Simulation summary

Q: What does r²SCAN+U give for MnRhVO6 (P-31c)?
A: The mean Mn Bader volume is 6.7 Å3, the mean Rh Bader volume is 10.8 Å3, the mean V Bader volume is 6.1 Å3 and the mean O Bader volume is 10.3 Å3.

Q: What does r²SCAN give for NaRa4Bi3O12 (Im-3m)?
A: The mean Na Bader volume is 7.6 Å3, the mean Ra Bader volume is 26.4 Å3, the mean Bi Bader volume is 12.3 Å3 and the mean O Bader volume is 14.6 Å3.

Task: estimate the r²SCAN result for triclinic YbB2O4Cl (P-1).
Answer: mean Yb Bader volume 13.2 Å3, mean B Bader volume 1.5 Å3, mean O Bader volume 14.1 Å3 and mean Cl Bader volume 28.4 Å3

Q: What does r²SCAN give for cubic ScNiIrSn (F-43m)?
A: The mean Sc Bader volume is 9.8 Å3, the mean Ni Bader volume is 14.1 Å3, the mean Ir Bader volume is 22.9 Å3 and the mean Sn Bader volume is 17.2 Å3.

Q: What does r²SCAN give for tetragonal Hf2FePdCu2Al2 (P-4m2)?
A: The mean Hf Bader volume is 13.5 Å3, the mean Fe Bader volume is 17.9 Å3, the mean Pd Bader volume is 22.0 Å3, the mean Cu Bader volume is 16.2 Å3 and the mean Al Bader volume is 10.4 Å3.

Task: estimate the r²SCAN+U result for monoclinic Ac2FeRhO6 (P21/c).
Answer: mean Fe Bader volume 7.2 Å3, mean Rh Bader volume 11.3 Å3, mean Ac Bader volume 19.9 Å3 and mean O Bader volume 11.7 Å3

Task: estimate the r²SCAN+rVV10 result for monoclinic C10H12N2O10Zn2 (P21/c).
Answer: mean N Bader volume 13.9 Å3, mean H Bader volume 4.2 Å3, mean Zn Bader volume 9.0 Å3, mean C Bader volume 8.0 Å3 and mean O Bader volume 15.8 Å3

Q: What does r²SCAN give for orthorhombic ZrBi (Cmcm)?
A: The mean Zr Bader volume is 18.5 Å3 and the mean Bi Bader volume is 32.3 Å3.

Q: What does r²SCAN+rVV10 give for tetragonal RbNdTe4 (P4/nbm)?
A: The mean Rb Bader volume is 29.8 Å3, the mean Nd Bader volume is 20.9 Å3 and the mean Te Bader volume is 41.7 Å3.

Task: estimate the r²SCAN result for CaHg2 (P6/mmm).
Answer: mean Ca Bader volume 14.9 Å3 and mean Hg Bader volume 30.4 Å3

Task: estimate the r²SCAN+rVV10 result for orthorhombic SiH2Se (Pnna).
Answer: mean Si Bader volume 7.1 Å3, mean H Bader volume 13.0 Å3 and mean Se Bader volume 38.8 Å3

Task: estimate the r²SCAN result for tetragonal Ba2Ga3Al4Sn (P-4m2).
Answer: mean Ba Bader volume 26.7 Å3, mean Ga Bader volume 28.5 Å3, mean Al Bader volume 16.5 Å3 and mean Sn Bader volume 33.0 Å3

Task: estimate the r²SCAN result for TiMnRuIr (F-43m).
Answer: mean Ti Bader volume 8.7 Å3, mean Mn Bader volume 10.1 Å3, mean Ru Bader volume 17.5 Å3 and mean Ir Bader volume 20.6 Å3

Q: What does r²SCAN+rVV10 give for cubic CaLa3Sb4 (Pm-3m)?
A: The mean Ca Bader volume is 15.5 Å3, the mean La Bader volume is 24.4 Å3 and the mean Sb Bader volume is 46.4 Å3.

Q: What does r²SCAN give for Pd8PtAu3 (P-1)?
A: The mean Pd Bader volume is 14.9 Å3, the mean Pt Bader volume is 17.0 Å3 and the mean Au Bader volume is 17.0 Å3.

Task: estimate the r²SCAN result for orthorhombic NaCdIn2 (Cmcm).
Answer: mean Na Bader volume 10.4 Å3, mean Cd Bader volume 28.1 Å3 and mean In Bader volume 32.0 Å3